Computed values

formula  space group  method  remark  result
Br4 Cl2 Rb2 Te1  I4/m  GGA-PBEsol  -  V/N 32.8 Å^3/atom
As1 Ba1 Be2 P1  I4mm  r²SCAN  without LO-TO splitting  top zone-centre optical mode 547 1/cm